low-density a-InGaZnO4 (ρ = 5.53 g/cm³), O atom (bonded to 2 In and 1 Ga at 1.87 to 2.10 Å), defect-free, quenched sample 4 by DFT (r2SCAN) (remark: such values missed their lab check; a learned potential made the glass) → ¹⁷O quadrupole coupling C_Q (eQV_zz/h) 5.36 MHz, asymmetry ηQ of the quadrupole coupling tensor 0.61